Simulation summary

| compound | space group | system | theory | remark | work function [eV] | measured |
|---|---|---|---|---|---|---|
| monoclinic TiMoSe₄ | Cm, #8 | sheet, thickness of 3 layers | r²SCAN+D3(BJ) | - | 5.83 | - |
| orthorhombic BaIn₂Ga(010) | Amm2, #38 | 12.6 Å thick film | DFT-r2SCAN | - | 3.39 | - |
| Pt2Cu3Al2 | R3m | (11-20) surface, 5.5 Å film | BEEF-vdW | - | 4.66 | - |
| orthorhombic AuAg₄In(100) | Cmmm, #65 | 8.2 Å thick film | DFT-r2SCAN | - | 4.36 | - |
| rhombohedral Mn₂AuC(112̄0) | R3̄m, #166 | 7.2 Å thick film | DFT-PBEsol | - | 4.45 | - |
| tetragonal TiW₂(001) | I4/mmm, #139 | 14.2 Å thick film | MVS | - | 4.02 | - |
| rhombohedral AgCu₃(112̄0) | R3̄m, #166 | 5.3 Å thick film | DFT-PBEsol | - | 4.46 | - |
| Ir6Zn5Ge | Cmmm | (010) surface, 6.4 Å film | r²SCAN+SOC | - | 4.97 | - |
| tetragonal Ti₂NbGe₂(100) | P4/mbm, #127 | 6.8 Å thick film | DFT-HSE06 | - | 4.06 | - |
| orthorhombic HfTi₂N₂(010) | Immm, #71 | 6.1 Å thick film | DFT-PBEsol | - | 3.05 | - |
| orthorhombic Sr₃Bi₂O(110) | Cmcm, #63 | 11.3 Å thick film | DFT-r2SCAN | - | 2.13 | - |
| Fe₂Pd₈Ag | - | (100) film, slab thickness of about 13 Å, surface indexed in the ordered cell | OFR2 | - | 4.50 | - |
| bcc gold(311) | - | 3.4 Å thick film | r²SCAN+SOC | - | 5.19 | Au (Fm-3m): work function 4.9 eV (293 K, typical value) |
| D023 MgAg₃(100) | I4/mmm, #139 | 4.1 Å thick film | DFT-HSE06 | doubtful | 4.15 | - |
| 1T-chromium ditelluride | - | sheet, 1-layer | rev-vdW-DF2 | - | 5.30 | - |
| rhombohedral LaPd₂Ga(112̄0) | R3̄m, #166 | 6.6 Å thick film | DFT-PBEsol | - | 3.62 | - |
| tetragonal Sc₅In₂Al(100) | I4/mmm, #139 | 6.7 Å thick film | DFT (LDA) | - | 3.05 | - |
| tetragonal Fe₃Co₂Pd(110) | P4/mmm, #123 | 7.7 Å thick film | DFT-PBEsol | - | 4.82 | - |
| triclinic LiInF₃(110) | P1̄, #2 | 8.8 Å thick film | EV93 | - | 4.68 | - |
| Mg4ZrAg5 | P4/mmm | (110) surface, 9.0 Å film | DFT-HSE06 | - | 3.95 | - |
| tetragonal IrRh₂Pt(110) | P4/mmm, #123 | 5.7 Å thick film | TM | - | 5.26 | - |
| monoclinic FeCo₄Ge(100) | C2/m, #12 | 14.9 Å thick film | DFT-HSE06 | doubtful | 3.97 | - |
| orthorhombic Pd₂B(010) | Pnnm, #58 | 12.7 Å thick film | optB88-vdW | - | 4.62 | - |
| rhombohedral BaPtZnIn(112̄0) | R3m, #160 | 9.0 Å thick film | DFT-HSE06 | - | 3.11 | - |
| orthorhombic LaRu₂GeN(100) | Cmcm, #63 | 3.9 Å thick film | DFT-HSE06 | - | 3.87 | - |
| rhombohedral Fe₄CoGa₂(0001) | R3̄m, #166 | 5.8 Å thick film | DFT-HSE06 | - | 3.86 | - |
| Pt₂Cu | - | (001) film, thickness ≈ 11 Å | DFT-HSE06 | - | 5.86 | - |
| monoclinic ordered TiW₀.₅Mo₀.₅C₂(010) | C2/m, #12 | 4.6 Å thick film | DFT-PBEsol | - | 4.30 | - |
| W3Mo2 | Fmmm | (010) surface, 8.9 Å film | DFT-r2SCAN | - | 4.80 | - |
| triclinic ordered Zr₀.₅Ti₀.₅Si₂(010) | P1̄, #2 | 10.0 Å thick film | HSEsol | - | 3.90 | - |
| orthorhombic Sc₂Ni₂Zn(010) | Immm, #71 | 5.1 Å thick film | r²SCAN+rVV10 | - | 3.95 | - |
| KNa₂P | - | (110) film, thickness ≈ 8 Å, indices referred to the ordered cell, Ag substituted for the outermost Na | DFT-PBEsol | - | 3.36 | - |